First-principles data

Calculations on an O atom (bonded to 1 In and 2 Ga; 2.96 Å from the defect) at an O vacancy holding two H (charge +2; as one H on metal and a hydroxyl; the missing O was bonded to 1 In and 3 Ga; nearest metals Ga at 1.9 Å, Ga at 2.2 Å, Ga at 2.3 Å, In at 2.5 Å and Ga at 3.6 Å) in amorphous In-Ga oxide (In:Ga = 1:5) with r2SCAN meta-GGA (remark: not checked against measurements; a learned potential made the glass; without the cell's charged background, about 0.2 eV higher per unit of positive charge; with the core hole its sign may differ) yield a ΔE_B(O 1s, initial state) with respect to the pristine-film O average of 0.96 eV and an O 1s binding energy shift in the initial-state approximation, relative to the same atom without the defect of 0.33 eV.
Calculations on Cu3 adsorbed on NH2-terminated α-cristobalite SiO2(101) with 4.9 groups per nm² (lowest-energy structure found, unreacted with the surface) with r²SCAN+rVV10 (remark: this method missed its lab check; may include a change of the surface itself; the surface is metastable, as it has a lower form) yield a −E_form per atom of the adsorbed cluster, relative to isolated adatoms (positive = stable) of 1.08 eV, a reaction energy for cluster(N) → cluster(N−1) + isolated adatom, all adsorbed of 1.25 eV, a formation energy per atom relative to the bulk metal of 1.99 eV and an average energy per atom needed to remove all atoms of the cluster from the surface to vacuum as free atoms of 2.15 eV.
With r2SCAN meta-GGA, we obtain for an O atom (bonded to 3 In and 1 Ga; 3.22 Å from the defect) at interstitial H (charge -1; as a hydroxyl; nearest metals In at 2.3 Å, Zn at 2.4 Å, In at 2.5 Å, Zn at 2.5 Å and In at 2.7 Å) in a-InGaZnO (In:Ga:Zn = 4:1:1) (remark: such values missed their lab check; a learned potential made the glass; it may ionize in a larger cell; metals trap two of the electrons, and in HSE06 such forms are almost never as stable as charge +1) a ¹⁷O quadrupole coupling C_Q (eQV_zz/h) of 3.03 MHz and an EFG asymmetry parameter η of 0.32.
Calculations on tricarbonyl(trimethylenemethane)ruthenium adsorbed on a full inhibitor layer of acetic acid (bound by AcOH + OH* → C2H3O2* + H2O; 5.6 per nm²) on Cu2O(100) with 5.6 bridging OH/nm² (model of native copper oxide) (surface cell area 1.43 nm²) with r²SCAN+rVV10 yield a d_min(C_molecule–H_inhibitor) of 2.69 angstrom, a height of the precursor Ru atom above the topmost heavy atom of the undisturbed layer of 3.0 angstrom and a total Bader charge of the adsorbed molecule of 0.00 e.